Calculated properties

DFT (r2SCAN) predicts that Rb6TeSe5 (#157) (remark: doubtful: the cell and its end members may not have kept one structure) has an excess enthalpy over a mechanical mixture of P-62m RbSe and P-62m RbTe of 5.288 meV/atom.